Simulation summary

K3GaH2F4 (space group C2/m); r²SCAN; electron effective mass: 1.15 electron masses
CsMg3ZnPAs2 (space group Pmm2); r²SCAN; electron effective mass: 0.29 electron masses